DFT results

crystal	space group	case	method	remark	result
AgIn₃As₂Se₂	P4̄m2, tetragonal	-	DFT-HSE06	-	calculated VBM–CBM gap 0.49 eV
rock-salt CaTe	Fm-3m	-	a search for surface states (r2SCAN+rVV10)	-	calculated extent of unoccupied surface states into the band gap 0.00 eV; calculated band gap narrowing due to occupied surface states 0.00 eV; calculated part of the energy gap Eg taken up by surface states 0.00 eV
Pd₄GaSi (114)	Pnma, orthorhombic	-	DFT-r2SCAN	-	ΔE_H* (r2SCAN) -0.52 eV; ΔE_S* (r2SCAN) -1.236 eV; E_ads(H) − E_ads(S) (r2SCAN) 0.72 eV
Ca₂AgTaO₆	P2₁/m, monoclinic	-	DFT-HSE06	-	calculated min. direct gap 1.87 eV; calculated Eg^SOC 1.67 eV
CrAu₅	Cmmm, orthorhombic	-	DFT-r2SCAN	-	crystal density 16.67 g/cm3; energy relative to competing phases 10 meV/atom; atomisation energy per atom 3.46 eV per atom; electronic density of states at the Fermi level N(EF) 0.25 per eV per atom
Fe6CoGa	P4/mmm	-	DFT-r2SCAN	-	formation energy -0.10 eV per atom
alpha-Al₂O₃	R3̄c, rhombohedral	-	rev-vdW-DF2	-	magnetic moment 0.00 Bohr magnetons per atom
γ-eucryptite (LiAlSiO₄)	-	-	DFT-r2SCAN	-	shear modulus G 43 GPa; Young's modulus E 104 GPa
ErBiO₃	R3c, rhombohedral	-	DFT-HSE06	4f levels left out	calculated VBM–CBM gap 4.22 eV
LaSc₁₁Al₁₂N₂₄	Pm, monoclinic	-	DFT-HSE06	-	V/N 12.4 A^3/atom
Sc31HfAg32	Im-3m	-	DFT-r2SCAN	-	magnetic moment 0.00 Bohr magnetons per atom
BaSb2O6	P-31m	-	r2SCAN+rVV10	-	crystal density 5.63 g/cm3; energy relative to competing phases -132 meV/atom; atomisation energy per atom 4.90 eV per atom
Sm2Ta3O8S2	Pbam	-	DFT-r2SCAN	-	shear modulus G 74 GPa; Young's modulus E 192 GPa
BiCrSb14Te24	Cm	gap: HSE06, wavelength: 589, thickness: 500	r2SCAN+rVV10 with independent particles and HSE06's gap	-	variation of the optical absorption onset with polarisation 0.02 eV; linear absorption coefficient at a wavelength of 589 nm 103.92 per μm; photovoltaic efficiency limit for an absorber thickness of 500 nm 10.3 %; high-frequency dielectric constant ε∞ in the independent-particle approximation 33.24
Mg₂GaAsN₄	Pmn2₁, orthorhombic	-	DFT-r2SCAN	-	magnetic moment 0.00 Bohr magnetons per atom
V₁₅P₆₄S	C2, monoclinic	-	DFT-r2SCAN	-	magnetic moment 0.04 Bohr magnetons per atom
GdB	R3̄m, rhombohedral	-	r2SCAN+rVV10	-	mean specific surface energy of the Wulff polyhedron 1.26 J m⁻²; area fraction of the dominant facet family in the Wulff shape 24 %; flatness of the Wulff construction 1.43; elongation of the equilibrium crystal habit 1; equilibrium crystal shape (ECS) sphericity Ψ 0.94; formation energy E_f of 5 nm NPs -0.234 eV per atom
SrCu₄In₂ (100)	I4/mcm, tetragonal	-	DFT-r2SCAN	-	ΔE_ads of undissociated CH₄ at the r²SCAN level -0.18 eV
geversite (PtSb₂)	-	(211) surface	DFT-r2SCAN	-	work function 4.79 eV
Ba₃Ga₅ (101̄4)	P6₃/mmc, hexagonal	-	DFT-r2SCAN	-	work function 2.70 eV
AgGaGe₂Se₆	Cc, monoclinic	-	DFT-r2SCAN	-	effective static dielectric constant seen by a point charge 9.9
Ag₂HgGeTeS₃	Cm, monoclinic	-	HSE06 with spin-orbit coupling	-	Eg,dir − Eg (HSE06+SOC) 0.06 eV; decrease in the HSE06 bandgap on including SOC 0.00 eV
Na₂Cd₃Cl₈	R3̄m, rhombohedral	-	r2SCAN+rVV10	-	bulk modulus B0 27 GPa
K₂Ca₄USi₄O₁₆	P1̄, triclinic	-	DFT-r2SCAN	-	crystal density 3.59 g/cm3; energy relative to competing phases 3 meV/atom; atomisation energy per atom 6.12 eV per atom